First-principles data

crystal & symmetry & system & functional & remark & result \\
\hline
In2Al5As4P3 & R3m & -1% biaxial strain in the (0001) plane & mBEEF & - & computed smallest direct gap 1.699 eV \\
SnTi2ZrS8 & P2/m, monoclinic & (001) plane strained biaxially by +1.5% & rVV10 & - & volume 22.0 Å³ per atom \\
CuHfSi2 & P4/nmm, tetragonal & (001) plane strained biaxially by +1.2% & PET-OMat-S (machine-learned potential) & without LO-TO splitting & highest zone-center phonon 336 cm⁻¹ \\
InB4NAs4 & R3m & -2.4% biaxial strain in the (10-10) plane & vdW-DF2 & - & volume 14.8 Å³ per atom \\
GaSn2La3 & P-3m1, trigonal & - & GGA-PBEsol & - & lowest optical phonon at the zone centre (negative if imaginary) 43.66 cm⁻¹ \\
GaAu3Ca2 & Pmm2, orthorhombic & - & r²SCAN & - & density of states within about 0.2 eV of the Fermi level 0.477 states/eV per atom; shear modulus (Hill average) 20.90 GPa; Young's modulus (Hill average) 56.41 GPa; Poisson's ratio (Hill average) 0.349; longitudinal speed of sound in a polycrystal 3.123 km/s; transverse speed of sound in a polycrystal 1.503 km/s \\
diyttrium triselenide & C2/m, monoclinic & (001) plane strained biaxially by +1.5% & r²SCAN & - & energy relative to the unstrained cell 3.668 meV/atom; mean in-plane stress, positive in tension 1.324 GPa \\
In3PAs2 & P63mc & - & GFN1-xTB (tight binding) & without LO-TO splitting & highest zone-center phonon 339 cm⁻¹ \\
CrNa2OCl5 & Cm, monoclinic & - & vdW-DF-cx & - & magnetic moment 0.11 μB per atom \\
CoFe2Ge & P4/mmm, tetragonal & - & r²SCAN & - & lattice constant a 3.610 Å; lattice constant c 3.756 Å; density 8.252 g/cm³; mean distance to the nearest neighbour 2.553 Å; shortest distance from Fe to its first shell of neighbours 2.553 Å; longest distance from Fe to its first shell of neighbours 2.605 Å \\
ZnCd3Te4 & P-4m2, tetragonal & - & GGA-PBEsol & - & volume 32.6 Å³ per atom \\
Sn3Si5 & R3m, rhombohedral & - & MACE-MPA-0 (machine-learned potential) & without LO-TO splitting & highest zone-center phonon 401 cm⁻¹ \\
ZnCdO2 & Pmc2_1, orthorhombic & - & HSE & - & computed smallest direct gap 1.582 eV \\
AgNa2AsS4 & I-4, tetragonal & - & GGA-PBEsol & - & electron effective mass 0.33 electron masses \\
MoScN3 & Cmcm, orthorhombic & - & GGA-PBEsol & - & volume 11.9 Å³ per atom \\
IrCr3Zr2 & R-3m, rhombohedral & - & SevenNet-l3i5 (machine-learned potential) & without LO-TO splitting & highest zone-center phonon 321 cm⁻¹ \\
MgZr2Sn & P4/mmm & - & r²SCAN & - & volume 21.7 Å³ per atom \\
NaGaGeSeS3 & P1 & - & r²SCAN & - & formation energy -0.81 eV per atom \\
BiSeO & I4/mmm, tetragonal & - & PET-OMat-S (machine-learned potential) & - & bulk modulus 68 GPa \\
SnSi9 & Imm2, orthorhombic & - & r²SCAN & - & density 2.892 g/cm³; mean distance to the nearest neighbour 2.372 Å; lattice constant a 3.918 Å; lattice constant b 19.62 Å; lattice constant c 5.551 Å; mean distance from the Sn site to its 4 nearest neighbours 2.555 Å \\
Mg3GeO & Imma, orthorhombic & - & SG4 & doubtful & volume 14.8 Å³ per atom \\
GaBNP & P3m1, trigonal & under biaxial strain of -3.6% in the (0001) plane, other dimensions fixed & optB88-vdW & - & electron effective mass 0.26 electron masses \\
Li2SiS3 & Cmc21 & at 4 GPa & r²SCAN & - & computed smallest direct gap 3.721 eV \\
Pd2LaGeSi & I4mm, tetragonal & in the LaCu2GeSi lattice & HSE & - & computed band gap 0.00 eV \\
Cu2CdSrAs2 & P-3m1, trigonal & - & PET-OMat-S (machine-learned potential) & - & shear modulus (Hill average) 22.13 GPa; Young's modulus (Hill average) 59.70 GPa; elastic constant C11 144.4 GPa; elastic constant C12 59.59 GPa; elastic constant C13 36.07 GPa; elastic constant C33 77.74 GPa \\
Al5P2As2Sb & R3m, rhombohedral & pressure: 3 GPa & r²SCAN & - & volume 22.3 Å³ per atom \\
KNaZn2P2 & P4mm & - & r2SCAN+D3(BJ) & doubtful & mean electronic relative permittivity 7.481; long-wavelength refractive index (mean over directions) 2.735 \\
Rh2LaAsP & I4mm, tetragonal & - & r²SCAN & - & formation energy -1.10 eV per atom \\
VTi4ZrN6 & P3m1, trigonal & - & HSE12 & - & volume 9.5 Å³ per atom \\
PtZrHf2S8 & C2/m, monoclinic & - & r²SCAN & - & hole mass (harmonic mean over directions) 0.691 m_e \\
Al2Cu2SeSTe2 & C2, monoclinic & [010] axis strained by +3%, remaining dimensions unchanged & r²SCAN & without LO-TO splitting & highest zone-center phonon 369 cm⁻¹ \\
PtRuHfSc & F-43m, cubic & - & HSE & - & formation energy -1.04 eV per atom \\